Simulation summary

B2LaO6Y in Pmn21 was studied in HSE06 hybrid DFT, where its computed smallest valence-to-conduction band separation at the same k-point equals 6.52 eV, its density ρ equals 4.97 g cm⁻³ and its signed distance to the hull of all other phases (positive above) equals 53 meV per atom.
Within HSE06 hybrid DFT, Ni5O4S in P63/mmc is found to have a computed smallest valence-to-conduction band separation at the same k-point of 3.27 eV.
Within HSE06+D3, AsGaHI in Pmn21 is found to have a computed smallest valence-to-conduction band separation at the same k-point of 2.39 eV and a density ρ of 4.69 g cm⁻³.
Within HSE06 hybrid DFT, phosphorus trifluoride (PF3) in Cm is found to have a computed smallest valence-to-conduction band separation at the same k-point of 7.49 eV.
Within HSE06 hybrid DFT, S4SnSr3 in R3m is found to have a computed smallest valence-to-conduction band separation at the same k-point of 1.59 eV.
Within HSE06 hybrid DFT, CaS2Tl2 in R-3m is found to have a computed smallest valence-to-conduction band separation at the same k-point of 2.22 eV and a computed electronic band gap E_g with SOC included of 1.60 eV.
Within HSE06 hybrid DFT, Ag4La2Te8ThTl2 in C2/m is found to have a computed smallest valence-to-conduction band separation at the same k-point of 1.99 eV.
HfN2O3Si2 in Cm was studied in HSE06 hybrid DFT, where its computed smallest valence-to-conduction band separation at the same k-point equals 5.55 eV and its computed electronic band gap E_g with SOC included equals 5.47 eV.